1. NaNpS2 (space group R-3m, no. 166): r²SCAN formation energy -1.93 eV/atom
2. Ba3CaMo2O9 (space group C2, no. 5): r2SCAN+U mean Bader basin volume (Ba) 22.5 Å³, mean Bader basin volume (Ca) 10.7 Å³, mean Bader basin volume (Mo) 9.4 Å³, mean Bader basin volume (O) 13.4 Å³